First-principles data

formula & symmetry & theory & result \\
\hline
Mo3 V13 & Amm2, orthorhombic & r2SCAN & mean Bader basin volume (V) 12.5 Å³; mean Bader basin volume (Mo) 19.1 Å³ \\
Al11 La1 Mg1 O19 & P6$_{3}$mc, hexagonal & r2SCAN & mean Bader basin volume (La) 17.6 Å³; mean Bader basin volume (Mg) 4.8 Å³; mean Bader basin volume (Al) 3.2 Å³; mean Bader basin volume (O) 12.7 Å³ \\
Cd1 P3 & Pmmn, orthorhombic & r2SCAN & mean Bader basin volume (Cd) 21.1 Å³; mean Bader basin volume (P) 21.3 Å³ \\
CuAu-I ordered In$_{0.5}$Ga$_{0.5}$As & - & r2SCAN+rVV10 & mean Bader basin volume (In) 22.8 Å³; mean Bader basin volume (Ga) 17.1 Å³; mean Bader basin volume (As) 30.5 Å³ \\
La1 Mg2 Pd1 & Cmcm, orthorhombic & r2SCAN & mean Bader basin volume (La) 27.0 Å³; mean Bader basin volume (Mg) 13.2 Å³; mean Bader basin volume (Pd) 41.9 Å³ \\
SrRh12B6 & R-3m & r2SCAN & mean Bader basin volume (Sr) 17.6 Å³; mean Bader basin volume (Rh) 14.8 Å³; mean Bader basin volume (B) 7.5 Å³ \\
Be1 K1 O9 P3 & P2$_{1}$2$_{1}$2$_{1}$, orthorhombic & r2SCAN & mean Bader basin volume (K) 20.7 Å³; mean Bader basin volume (Be) 1.3 Å³; mean Bader basin volume (P) 2.9 Å³; mean Bader basin volume (O) 17.1 Å³ \\
orthorhombic La$_{2}$CoO$_{4}$ & - & r2SCAN+U & mean Bader basin volume (La) 18.3 Å³; mean Bader basin volume (Co) 8.5 Å³; mean Bader basin volume (O) 13.1 Å³ \\
Mg5CuIn4 & P4/mmm & r2SCAN & mean Bader basin volume (Mg) 7.6 Å³; mean Bader basin volume (Cu) 28.7 Å³; mean Bader basin volume (In) 36.3 Å³ \\
H2 Li2 Mn1 O10 P2 V1 & P$\bar{1}$, triclinic & r2SCAN+U & mean Bader basin volume (Li) 3.1 Å³; mean Bader basin volume (Mn) 7.8 Å³; mean Bader basin volume (V) 8.0 Å³; mean Bader basin volume (H) 1.7 Å³; mean Bader basin volume (P) 2.7 Å³; mean Bader basin volume (O) 14.3 Å³ \\
Ba1 Bi2 Pt2 & P2$_{1}$/m, monoclinic & r2SCAN+rVV10 & mean Bader basin volume (Ba) 26.3 Å³; mean Bader basin volume (Pt) 26.3 Å³; mean Bader basin volume (Bi) 25.5 Å³ \\
Al1 Ca8 & I4/mmm, tetragonal & r2SCAN & mean Bader basin volume (Ca) 33.7 Å³; mean Bader basin volume (Al) 69.0 Å³ \\
Ag1 Ni1 S2 & R$\bar{3}$m, rhombohedral & r2SCAN & mean Bader basin volume (Ag) 22.8 Å³; mean Bader basin volume (Ni) 9.3 Å³; mean Bader basin volume (S) 19.5 Å³ \\
As4 Hf1 Ni3 Pd1 Zr2 & Pm, monoclinic & r2SCAN & mean Bader basin volume (Hf) 13.6 Å³; mean Bader basin volume (Zr) 13.8 Å³; mean Bader basin volume (Ni) 13.1 Å³; mean Bader basin volume (Pd) 19.0 Å³; mean Bader basin volume (As) 20.9 Å³ \\
Cs2 F12 Mg3 Np1 & R$\bar{3}$m, rhombohedral & r2SCAN+U & mean Bader basin volume (Cs) 37.0 Å³; mean Bader basin volume (Mg) 4.4 Å³; mean Bader basin volume (Np) 16.6 Å³; mean Bader basin volume (F) 15.8 Å³ \\
FeNiAs4 & P2/m & r2SCAN & mean Bader basin volume (Fe) 10.8 Å³; mean Bader basin volume (Ni) 11.4 Å³; mean Bader basin volume (As) 18.1 Å³ \\
LaCu3 & Pnma & r2SCAN & mean Bader basin volume (La) 21.8 Å³; mean Bader basin volume (Cu) 16.1 Å³ \\
NiPtCu & I4mm & r2SCAN & mean Bader basin volume (Ni) 10.6 Å³; mean Bader basin volume (Pt) 16.3 Å³; mean Bader basin volume (Cu) 10.8 Å³ \\
BiMg2O4 & Fd-3m & r2SCAN & mean Bader basin volume (Bi) 18.4 Å³; mean Bader basin volume (Mg) 4.6 Å³; mean Bader basin volume (O) 14.7 Å³ \\
As1 O5 P1 & C2/c, monoclinic & r2SCAN & mean Bader basin volume (As) 5.6 Å³; mean Bader basin volume (P) 2.7 Å³; mean Bader basin volume (O) 13.2 Å³ \\
Ni2 Pd1 Sc1 & P4/mmm, tetragonal & r2SCAN & mean Bader basin volume (Sc) 9.5 Å³; mean Bader basin volume (Ni) 13.5 Å³; mean Bader basin volume (Pd) 17.6 Å³ \\
monoclinic InTaO$_{4}$ & - & r2SCAN & mean Bader basin volume (In) 11.4 Å³; mean Bader basin volume (Ta) 9.2 Å³; mean Bader basin volume (O) 13.0 Å³ \\
CaLa2Zn4Si4 & Immm & r2SCAN & mean Bader basin volume (Ca) 14.2 Å³; mean Bader basin volume (La) 22.6 Å³; mean Bader basin volume (Zn) 17.4 Å³; mean Bader basin volume (Si) 23.3 Å³ \\
C1 Ge2 La1 W2 & P4/mmm, tetragonal & r2SCAN & mean Bader basin volume (La) 20.6 Å³; mean Bader basin volume (W) 15.8 Å³; mean Bader basin volume (Ge) 19.2 Å³; mean Bader basin volume (C) 11.4 Å³ \\
Au2 Bi1 Ge1 & Pmmn, orthorhombic & r2SCAN & mean Bader basin volume (Au) 22.7 Å³; mean Bader basin volume (Ge) 17.5 Å³; mean Bader basin volume (Bi) 27.3 Å³ \\
Pt2Cu3Zn6 & P1 & r2SCAN & mean Bader basin volume (Pt) 19.1 Å³; mean Bader basin volume (Cu) 12.3 Å³; mean Bader basin volume (Zn) 11.9 Å³ \\
Cs2AgF6 & I4/mmm & r2SCAN & mean Bader basin volume (Cs) 34.8 Å³; mean Bader basin volume (Ag) 10.7 Å³; mean Bader basin volume (F) 16.3 Å³ \\
Ca2AgSn & Fm-3m & r2SCAN & mean Bader basin volume (Ca) 15.0 Å³; mean Bader basin volume (Ag) 32.3 Å³; mean Bader basin volume (Sn) 43.7 Å³ \\
Ni2 O6 Sb1 Y1 & R3, rhombohedral & r2SCAN+U & mean Bader basin volume (Y) 12.3 Å³; mean Bader basin volume (Ni) 9.2 Å³; mean Bader basin volume (Sb) 9.2 Å³; mean Bader basin volume (O) 12.6 Å³ \\
In1 Y4 Zn1 & P4/mmm, tetragonal & r2SCAN & mean Bader basin volume (Y) 23.2 Å³; mean Bader basin volume (Zn) 31.2 Å³; mean Bader basin volume (In) 37.4 Å³ \\
BaLaMnS4 & Cmcm & r2SCAN & mean Bader basin volume (Ba) 25.0 Å³; mean Bader basin volume (La) 22.4 Å³; mean Bader basin volume (Mn) 9.5 Å³; mean Bader basin volume (S) 27.3 Å³ \\
C$_{19}$H$_{18}$N$_{2}$O & P$\bar{1}$, triclinic & r2SCAN+rVV10 & mean Bader basin volume (C) 10.0 Å³; mean Bader basin volume (H) 6.7 Å³; mean Bader basin volume (O) 14.5 Å³; mean Bader basin volume (N) 15.8 Å³ \\